compound & symmetry & case & method & remark & CBM effective mass [m_0] \\
\hline
monoclinic ordered Sn₀.₂₅Ge₀.₇₅Se & Pm & - & rev-vdW-DF2 & - & 0.23 \\
LiZnP & F-43m & - & PBEsol & - & 0.31 \\
trigonal ordered ZnSe₀.₅Te₀.₅ & P3m1 & - & PW91 & - & 0.08 \\
cubic Cs₂LiBiBr₆ & Fm3̄m & uniaxial strain ε = -0.5% along [111] & GLLB-SC & doubtful & 0.56 \\
orthorhombic ordered W₀.₂₅Mo₀.₇₅S₂ & Pmm2 & - & r2SCAN+rVV10 & doubtful & 0.70 \\
monoclinic LaTaO4 & P21/c & +0.5% uniaxial strain along [010] & r2SCAN & doubtful & 0.98 \\
monoclinic CdBiO₂Cl & P2₁/m & uniaxial strain ε = +0.5% along [001] & PBE+D3(BJ) & - & 0.67 \\
trigonal Mg₃CdZn₂O₆ & P3m1 & - & PBE & - & 0.28 \\
tetragonal ordered Hf₀.₂₅Zr₀.₇₅O₂ & P4̄m2 & biaxially strained by -0.8% in the (001) plane & PBE & - & 0.89 \\
K2NiF4-type Rb₂ZnF₄ & - & - & PBE & - & 0.49 \\
tetragonal AlTaO₄ & I4₁md & biaxially strained by +1.5% in the (001) plane & PBE & - & 1.15 \\
SrPbZr2O6 & Pmm2 & - & PBE & - & 1.21 \\
Ba3ZrSn2O9 & P-3m1 & - & PBE & - & 0.32 \\
monoclinic ordered ZnGa₀.₅Al₁.₅O₄ & Cm & biaxially strained by -1.5% in the (010) plane & LDA & - & 0.33 \\
tetragonal BaMoS₄ & I4₁/a & uniaxial strain ε = -3% along [001] & TPSS & doubtful: the result may have an error that comes from the set-up or the analysis & 1.06 \\
GaScAl2O6 & R3 & - & LDA & - & 0.45 \\
orthorhombic LiAgCl₂ & Pmn2₁ & - & r2SCAN & - & 0.44 \\
Bi2GaInS6 & P-6m2 & +3% uniaxial strain along [0001] & PBEsol & - & 0.46 \\
ordered PbS₀.₅Se₀.₅ & - & freestanding sheet & PBE & doubtful & 0.13 \\
monoclinic ordered Mg₀.₅Zn₀.₅GeO₂ & Cm & - & r2SCAN & doubtful & 0.79 \\
InS & - & freestanding sheet, uniaxial Δa/a_0 = +2.4%, with a the shortest lattice vector & AM05 & - & 0.23 \\
hexagonal GaNbC₂ & P6₃mc & - & PBEsol & doubtful: the gap is so narrow that the bands may be inverted & 0.48 \\
trigonal BiI₃ & P3̄ & - & PBE+D3(BJ) & - & 0.52 \\
GeSiO4 & P21/c & - & PW91 & doubtful: the differences between the cells may be largely numerical noise or rounding & 0.36 \\
orthorhombic AgTlTeO₃ & Iba2 & shear strain of +1.12% between the [100] and [010] directions & PBE & - & 0.57 \\
tetragonal Ga₂AlPAs₂ & I4̄m2 & -3.6% (100) biaxial strain, out-of-plane dimension fixed & PBEsol+D3(BJ) & - & 0.33 \\
orthorhombic ordered Cd₀.₇₅Zn₀.₂₅S₀.₅Se₀.₅ & Cmm2 & - & r2SCAN+D3(BJ) & - & 0.13 \\
cubic Y₂Mn₂O₇ & Fd3̄m & - & PBEsol & doubtful & 0.85 \\
orthorhombic ZnInAlO₄ & Imma & uniaxial [010] strain of -4.5%, laterally clamped & r2SCAN & - & 0.29 \\
monoclinic ordered Sn₀.₅Si₀.₅Se₂ & C2 & - & LDA & - & 0.34 \\
anhydrite II (CaSO₄) & - & uniaxial strain ε = -1.6% along [100] & mBJ & - & 2.48 \\
hexagonal Be₂YN₂Cl & P6̄m2 & +1.6% (0001) biaxial strain, out-of-plane dimension fixed & LDA & - & 1.08 \\